Simulation summary

Compound, Symmetry, System, Theory, Remark, Result
Mo5PtAl2, P-4m2, -, DFT-PBEsol, -, electronic DOS in a window of about ±0.2 eV centered on the Fermi energy 0.736 states/eV per atom; G_Hill 93.50 GPa; aggregate Young's modulus Y (VRH) 247.2 GPa; elastic modulus C11 401.9 GPa; elastic modulus C12 160.2 GPa; elastic modulus C13 139.9 GPa
TiIr2Ga, I4/mmm, -, r2SCAN+SOC, -, electronic DOS in a window of about ±0.2 eV centered on the Fermi energy 0.253 states/eV per atom; mean Fermi speed 7.306 10⁵ m/s
Ni2AgSn, Cmcm, -, HISS, -, electronic DOS in a window of about ±0.2 eV centered on the Fermi energy 0.329 states/eV per atom
MnP-type platinum monogermanide, Pnma, -1.5% biaxial strain parallel to (001), DFT-PBEsol, -, electronic DOS in a window of about ±0.2 eV centered on the Fermi energy 0.265 states/eV per atom; elastic strain energy 5.706 meV per atom; mean in-plane stress (negative in compression) -3.660 GPa
ScLiZnAl, F-43m, -, SCAN, -, electronic DOS in a window of about ±0.2 eV centered on the Fermi energy 0.365 states/eV per atom; mean Fermi speed 6.067 10⁵ m/s
Zr2Ge, P4/nmm, -, DFT-r2SCAN, -, "electronic DOS in a window of about ±0.2 eV centered on the Fermi energy 0.633 states/eV per atom; intraband plasma frequency ω_p (isotropic average) 3.788 eV; free-carrier plasma energy in the ab plane 4.098 eV; bare c-axis plasma frequency ω_p,c 3.072 eV; bulk resistivity × MFP, directional mean 16.03 10⁻¹⁶ Ω m²; basal-plane ρλ 14.24 10⁻¹⁶ Ω m²"
Sc6CuP2, P-62m, -, N12, -, electronic DOS in a window of about ±0.2 eV centered on the Fermi energy 1.361 states/eV per atom; largest atomic spin magnetic moment 0.000 Bohr magnetons
CuNb2Sb3, P-4m2, -0.75% strain applied along the [001] axis, DFT-PBEsol, -, electronic DOS in a window of about ±0.2 eV centered on the Fermi energy 0.559 states/eV per atom; elastic strain energy 0.604 meV per atom; tension-positive uniaxial stress -1.450 GPa
MoPtNi2, I4/mmm, -, DFT-HSE06, -, electronic DOS in a window of about ±0.2 eV centered on the Fermi energy 0.513 states/eV per atom; mean Fermi speed 5.232 10⁵ m/s
ZrHfNi2Ge4, P4mm, -, r2SCAN+rVV10, "doubtful: the cells may be in different spin or electronic states, so their differences needn't come from the stated change", electronic DOS in a window of about ±0.2 eV centered on the Fermi energy 0.564 states/eV per atom
NbRhCu4, F-43m, -, DFT-r2SCAN, "doubtful: the average over energy may be far from the value at the Fermi level itself, and can even change the other way", electronic DOS in a window of about ±0.2 eV centered on the Fermi energy 0.289 states/eV per atom
Sc2Ni2Zn, Immm, -, r2SCAN+rVV10, -, electronic DOS in a window of about ±0.2 eV centered on the Fermi energy 0.597 states/eV per atom
TaSi4C3Ge2, Cm, -, HSE12, -, electronic DOS in a window of about ±0.2 eV centered on the Fermi energy 0.209 states/eV per atom
CaCuP, P6_3/mmc, -, rMS-RPBEl, -, electronic DOS in a window of about ±0.2 eV centered on the Fermi energy 0.120 states/eV per atom
Y4In2O, I4/mmm, -, WC, "doubtful: the average over energy may be far from the value at the Fermi level itself, and can even change the other way", electronic DOS in a window of about ±0.2 eV centered on the Fermi energy 0.503 states/eV per atom
Mg3Ca, Pm-3m, on the lattice of Mg3Y, DFT-PBEsol, -, electronic DOS in a window of about ±0.2 eV centered on the Fermi energy 0.627 states/eV per atom
rhodium monophosphide (RhP), Pnma, -, rev-vdW-DF2, -, electronic DOS in a window of about ±0.2 eV centered on the Fermi energy 0.507 states/eV per atom
Sc2Ni2Si, Immm, -0.75% biaxial strain in the (001) plane, DFT-HSE06, -, electronic DOS in a window of about ±0.2 eV centered on the Fermi energy 0.474 states/eV per atom; elastic strain energy 1.497 meV per atom; mean in-plane stress (negative in compression) -1.998 GPa
TiCoCuAl, Pmmm, -, DFT-PBEsol, -, "electronic DOS in a window of about ±0.2 eV centered on the Fermi energy 0.784 states/eV per atom; mean Fermi speed 3.304 10⁵ m/s; G_Hill 68.04 GPa; aggregate Young's modulus Y (VRH) 179.9 GPa; intraband plasma frequency ω_p (isotropic average) 4.793 eV; bulk resistivity × MFP, directional mean 8.405 10⁻¹⁶ Ω m²"
HfFe5, F-43m, +1.2% strain applied along the [110] axis, DFT-r2SCAN, -, electronic DOS in a window of about ±0.2 eV centered on the Fermi energy 0.366 states/eV per atom; spin polarization around the Fermi energy -25.45 %; largest atomic spin magnetic moment 3.050 Bohr magnetons; elastic strain energy 1.443 meV per atom; tension-positive uniaxial stress 2.833 GPa
TiRu2In, Fm-3m, -, DFT-r2SCAN, -, "electronic DOS in a window of about ±0.2 eV centered on the Fermi energy 0.937 states/eV per atom; mean Fermi speed 2.902 10⁵ m/s; intraband plasma frequency ω_p (isotropic average) 4.077 eV; bulk resistivity × MFP, directional mean 10.36 10⁻¹⁶ Ω m²"
TiW2Ir, P4_2/mmc, same cell size and shape as TiV2Ir, DFT-HSE06, -, electronic DOS in a window of about ±0.2 eV centered on the Fermi energy 0.606 states/eV per atom
Ti5VC3, P31m, -, SG4, -, electronic DOS in a window of about ±0.2 eV centered on the Fermi energy 1.019 states/eV per atom
Hf2ZnGa5, Cmmm, -, HISS+SOC, -, electronic DOS in a window of about ±0.2 eV centered on the Fermi energy 0.307 states/eV per atom
MnNiIrPt, Pmmm, on the lattice of VNiIrPt, DFT-HSE06, -, electronic DOS in a window of about ±0.2 eV centered on the Fermi energy 0.529 states/eV per atom; spin polarization around the Fermi energy 4.72 %; largest atomic spin magnetic moment 4.125 Bohr magnetons
B2 nickel monoaluminide, Pm-3m, +6.75% shear deformation between [001] and [110], optB88-vdW, -, electronic DOS in a window of about ±0.2 eV centered on the Fermi energy 0.410 states/eV per atom; mean Fermi speed 7.250 10⁵ m/s; elastic strain energy 19.51 meV per atom; shear stress τ 7.722 GPa
Hf3RuN4, Cmmm, same cell size and shape as Hf3TiN4, DFT-HSE06, -, electronic DOS in a window of about ±0.2 eV centered on the Fermi energy 0.339 states/eV per atom
ScNbC2, R-3m, -, MS2, -, electronic DOS in a window of about ±0.2 eV centered on the Fermi energy 0.144 states/eV per atom
Mg2TiGa, P4/mmm, -, DFT (LDA), -, electronic DOS in a window of about ±0.2 eV centered on the Fermi energy 0.544 states/eV per atom; mean Fermi speed 3.805 10⁵ m/s
tungsten mononitride (WN), Cm, -, revTPSS, -, electronic DOS in a window of about ±0.2 eV centered on the Fermi energy 0.125 states/eV per atom
ScHfZn4, P4/mmm, -, AM05, -, electronic DOS in a window of about ±0.2 eV centered on the Fermi energy 0.666 states/eV per atom
MnGa, P2_13, -, DFT-HSE06, -, electronic DOS in a window of about ±0.2 eV centered on the Fermi energy 0.499 states/eV per atom; spin polarization around the Fermi energy -64.27 %; largest atomic spin magnetic moment 4.189 Bohr magnetons